Computed values

With transition-state theory on r2SCAN+rVV10 (no better than guessing on published processes), we obtain for the initial uptake of HfCl4 after the inhibitor bis(dimethylamino)dimethylsilane (100 Pa; a full layer wherever it stays) on disordered RuO2 layer on Ru(0001), with 3.8 OH per nm² (a model of ruthenium's native oxide) versus amorphous SiO2 with 4.1 OH per nm² (precursor pressure at the surface 10 Pa) (remark: this method missed its lab check on sticking probabilities; first steps on ideal surfaces, not a film's selectivity; one patch of a glass that a learned potential made; the slab has a lower form; this approach missed its lab check on selectivity; uptake on SiO2 is rough; uptake on oxidised Ru is rough) a log10 of the uptake rate on oxidised Ru over that on SiO2 at 150 °C of 0.0.